1. (001) NaLiZnSe2 surface (space group C2/m, No. 12), 7.9 Å film: optB88-vdW (remark: doubtful: it includes the strain energy of another functional's geometry) surface formation energy 0.4 J m-2
2. Ti2Ru4PtAl3 (space group R3m), (11-20) surface, 8.5 Å film: vdW-DF2 (remark: doubtful: it includes the strain energy of another functional's geometry) surface formation energy 1.8 J m-2
3. (10-10) ScOsGe surface (space group P-62m, No. 189), 12.0 Å film: HSE06 (remark: doubtful: it includes the strain energy of another functional's geometry) surface formation energy 2.4 J m-2
4. OsBiSe (space group P21/c), (010) surface, 16.0 Å film: TPSS (remark: doubtful: it includes the strain energy of another functional's geometry) surface formation energy 0.9 J m-2
5. L12 FePd3 (space group Pm-3m), (311) surface, 6.9 Å film: r²SCAN surface formation energy 1.8 J m-2
6. (001) BaCuAs surface (space group P213, No. 198), 16.5 Å film: LDA (remark: doubtful: it includes the strain energy of another functional's geometry) surface formation energy 0.8 J m-2
7. (110) PdAg4Zn5 surface (space group P4/mmm, No. 123), 8.8 Å film: HSE12s (remark: doubtful: it includes the strain energy of another functional's geometry) surface formation energy 0.9 J m-2
8. (100) TiNbSi4 surface (space group C2/m, No. 12), 13.6 Å film: PBEsol surface formation energy 1.8 J m-2
9. (11-20) Pb3CdSnS5 surface (space group R3m, No. 160), 8.2 Å film: MACE-MPA-0 (machine-learned potential) surface formation energy 0.1 J m-2
10. (100) MgPtIn surface (space group I4mm, No. 107), 5.2 Å film: HSE06 (remark: doubtful: it includes the strain energy of another functional's geometry) surface formation energy 1.3 J m-2
11. (100) Ca4ZnO5 surface (space group I4, No. 79), 11.0 Å film: rigid-ion Morse (force field) surface formation energy 1.0 J m-2
12. (11-20) YIr2O6 surface (space group P-31m, No. 162), 5.2 Å film: HSE06 (remark: not the ground state; doubtful: it includes the strain energy of another functional's geometry) surface formation energy 1.3 J m-2
13. (010) ZnAl3 surface (space group C2/m, No. 12), 4.2 Å film: PET-OMat-S (machine-learned potential) surface formation energy 0.9 J m-2
14. (110) AuIn8 surface (space group I4/mmm, No. 139), 13.9 Å film: MS-B86bl (remark: doubtful: it includes the strain energy of another functional's geometry) surface formation energy 0.3 J m-2
15. (0001) rhombohedral holmium oxyfluoride surface, 6.3 Å film: SevenNet-l3i5 (machine-learned potential) surface formation energy 1.0 J m-2
16. Ag3TeSe4 (space group Pmn21), (110) surface, 11.0 Å film: mBEEF (remark: doubtful: it includes the strain energy of another functional's geometry) surface formation energy 0.0 J m-2
17. (100) In5GaAs2Sb4 surface (space group C2, No. 5), 20.1 Å film: HSE06 (remark: doubtful: it includes the strain energy of another functional's geometry) surface formation energy 0.4 J m-2
18. Sr4IrAu (space group P4/mmm), (101) surface, 16.9 Å film: r²SCAN surface formation energy 0.5 J m-2
19. (100) V2WSi2 surface (space group P4/mbm, No. 127), 9.7 Å film: LDA (remark: doubtful: it includes the strain energy of another functional's geometry) surface formation energy 2.8 J m-2
20. GeS (space group R3m), (11-20) surface, 11.3 Å film: PBEsol surface formation energy 0.3 J m-2
21. (11-20) Hf2ZnN surface (space group R-3m, No. 166), 9.6 Å film: r²SCAN+SOC (remark: doubtful: it includes the strain energy of another functional's geometry) surface formation energy 2.1 J m-2
22. (110) BaCd2 surface (space group Imma, No. 74), 11.0 Å film: PBEsol surface formation energy 0.7 J m-2
23. TiNb2CN2 (space group I4/mmm), (110) surface, 8.7 Å film: HISS (remark: doubtful: it includes the strain energy of another functional's geometry) surface formation energy 1.7 J m-2
24. (110) Mg2Au3Bi surface (space group P4/mmm, No. 123), 9.4 Å film: r²SCAN+SOC (remark: doubtful: it includes the strain energy of another functional's geometry) surface formation energy 0.6 J m-2
25. (110) YAuAgIn surface (space group F-43m, No. 216), 9.7 Å film: LDA (remark: doubtful: it includes the strain energy of another functional's geometry) surface formation energy 1.3 J m-2
26. (010) LaIrIn2 surface (space group Cmcm, No. 63), 10.2 Å film: BEEF-vdW (remark: doubtful: it includes the strain energy of another functional's geometry) surface formation energy 0.8 J m-2
27. (110) Ti3Cu2Al4 surface (space group C2/m, No. 12), 11.2 Å film: r²SCAN+rVV10 surface formation energy 2.3 J m-2
28. (010) Sc3PTe surface (space group P21/m, No. 11), 7.8 Å film: r²SCAN surface formation energy 1.3 J m-2
29. (110) Nb2MoCo surface (space group P4/mmm, No. 123), 6.7 Å film: PBEsol surface formation energy 2.6 J m-2
30. LiTaCoGa (space group F-43m), (110) surface, 4.1 Å film: PBEsol surface formation energy 2.1 J m-2
31. (11-20) Sn3Ge4C surface (space group P3m1, No. 156), 8.1 Å film: WC (remark: doubtful: it includes the strain energy of another functional's geometry) surface formation energy 0.6 J m-2
32. (001) SrPdIn surface (space group Pnma, No. 62), 4.2 Å film: PBEsol surface formation energy 0.8 J m-2